- monoclinic RhCrCoSe₄ in #8, ↑↑↓: r2SCAN (remark: doubtful) total energy with respect to the solution started from parallel spins 87.10 meV per Cr atom
- orthorhombic CrCuSr₂O₃S in #59, spin spiral, turn angle 90°: HSE06 (remark: doubtful: the k-mesh, or the interpolation on it, may be too coarse) total energy with respect to the solution started from parallel spins -49.12 meV per Cr atom
- AgCrTeF2 in P4/mmm, spins up-up-down: SCAN+rVV10 (remark: doubtful) total energy with respect to the solution started from parallel spins 70.65 meV per Cr atom
- orthorhombic AuCrSc₂C in #65, ↑↑↓: r2SCAN (remark: doubtful) total energy with respect to the solution started from parallel spins 21.52 meV per Cr atom